Simulation summary

marcasite-type ruthenium diarsenide, neutral interstitial N (N_i), ruthenium-rich, 24 atoms/cell by DFT-r2SCAN -> energy of formation 3.15 eV
marcasite-type ruthenium diantimonide, neutral interstitial N (N_i), +0.8% biaxial (001) strain, 24-atom supercell, Ru-rich conditions by DFT-PBE -> energy of formation 2.53 eV
ordered W0.5Mo0.5Al5 in #149, neutral W-on-Al antisite (WAl) (site 4 of 5), 36-atom supercell, referenced to the pure elements by PET-MAD-S 1.6 (machine-learned potential) -> energy of formation 0.93 eV
SnPtSSe3 in #156, neutral Sn-on-Se antisite (SnSe) (site 3 of 3), 24-atom supercell, referenced to the pure elements by optB88-vdW (remark: doubtful: it includes the strain energy of another functional's geometry) -> energy of formation 0.61 eV
In2AlNP2 in P3m1, neutral P-on-N antisite, 24-atom cell, from the pure elements by DFT-PBE (remark: doubtful: it includes the strain energy of another functional's geometry) -> energy of formation -0.72 eV
In2NAs in #160, neutral interstitial H (H_i), -2% biaxial strain in the (0001) plane of the ordered structure, 28-atom supercell, referenced to the pure elements by PET-OMat-S (machine-learned potential) -> energy of formation -0.21 eV
nickel ditelluride in #205, neutral Ni vacancy (VNi), tellurium-rich, 24 atoms/cell by DFT-PBEsol (remark: doubtful) -> energy of formation 0.16 eV
γ-trigermanium tetranitride, neutral Ge vacancy (VGe) (4-fold site), nitrogen-rich, 28 atoms/cell by PET-MAD-S 1.6 (machine-learned potential) -> energy of formation 8.24 eV
ScAl2N3 in #186, neutral N vacancy (VN) (next to 4 Al), 48-atom supercell, referenced to the pure elements by DFT-r2SCAN -> energy of formation 6.02 eV
TiSn2S3Se3 in P3m1, neutral Se vacancy (site 3 of 3), 36-atom cell, from the pure elements by MACE-MPA-0 (machine-learned potential) (remark: doubtful: it includes the strain energy of another functional's geometry) -> energy of formation 1.08 eV
ordered In2S2.5Se0.5 in #5, neutral Se-on-S antisite (SeS) (site 3 of 3), 40-atom supercell, referenced to the pure elements by DFT-PBEsol (remark: doubtful: it includes the strain energy of another functional's geometry) -> energy of formation 0.19 eV
Mo3Fe3Al2C2 in #115, neutral Al-on-Mo antisite (AlMo) (site 1 of 2), 30-atom supercell, referenced to the pure elements by DFT-PBE -> energy of formation 0.15 eV